DFT results

[r2SCAN+SOC] Pt5Cu2Ga (space group Pbam): density of states within about 0.4 eV of the Fermi level = 0.606 states/eV per atom
[r2SCAN-L] Ba2CaPt7B2 (space group C2/m, #12), Ca_Pt^0 (13-fold site), periodic cell with 36 atoms: density of states within about 0.4 eV of the Fermi level = 0.298 states/eV per atom
[PBEsol] Ba2AuIn3Al4 (space group P-4m2, #115), Si_In (4-fold site), with 16.7% silicon (remark: doubtful): density of states within about 0.4 eV of the Fermi level = 0.342 states/eV per atom
[HSE06] PdAl2 (space group Fm-3m, #225), Hg_Al, 1 out of 32 (remark: doubtful): density of states within about 0.4 eV of the Fermi level = 0.292 states/eV per atom